## the aqueous oxidation of the Ge-Sn bond of Ge(OH)3-SnH3 (a cluster model of GeSn) by peracetic acid, 3 further explicit waters, etchant at 1 mol/L, multistep oxidation
ωB97M-V/SMD//B3LYP-D4 results
remark: this method missed its lab check; a structure keeps a stray imaginary mode
ΔE‡_el (separated reactants → TS1, Ge-O bond formation): 20.8 kJ mol⁻¹

## hydrolysis of the Ge–Si bond in the SiGe cluster model GeF₃-SiH₃ by H2O in aqueous solution, associative route in pure H₂O, 3 explicit waters in addition to the reactants
ωB97M-V/SMD//B3LYP-D4 results
remark: this method missed its lab check
ΔE_elec of TS1 (Ge–O formation, 2 H transfers) vs. separated reactants: 8.6 kJ mol⁻¹
electronic energy of the intermediate (IM, adduct) relative to the separated-reactant asymptote: -43.1 kJ mol⁻¹
electronic energy of TS2 (Ge-Si bond cleavage and H transfer) relative to the separated reactants: 149.6 kJ mol⁻¹

## Si nitride Si-N bond cleavage by HF₂⁻ (SiF₃-N(SiH₃)₂ cluster, aqueous phase), +1 explicit H2O, [etchant] = 1 M, associative route
ωB97M-V/SMD//B3LYP-D4 results
remark: this method missed its lab check; no saddle was found, so a constrained structure stands in for it; with so few waters the separated reactants lie too high, so the etchant seems too reactive
ΔE‡_el (separated reactants → TS1, Si-F bond formation): -23.7 kJ mol⁻¹

## reaction of aqueous OH⁻ with the SiF₃–AsH₂ cluster (As-doped Si model) breaking the Si–As bond, 1 M etchant, 3 more waters treated explicitly, associative channel
ωB97M-V/SMD//B3LYP-D4 results
remark: this method missed its lab check; no saddle was found, so a constrained structure stands in for it
electronic energy of the first transition state (Si–O bond formation with hydrogen transfer) with respect to the isolated reactants: -18.8 kJ mol⁻¹

## Si–O bond cleavage in SiF₃-OSi(OH)₃ (a cluster model of SiO₂) by H₃PO₄ in aqueous solution, +1 explicit H2O, [etchant] = 1 M, associative route
ωB97M-V/SMD//B3LYP-D4 results
remark: this method missed its lab check; no saddle was found, so a constrained structure stands in for it
ΔE‡_el (separated reactants → TS1, Si-O bond formation): -43.8 kJ mol⁻¹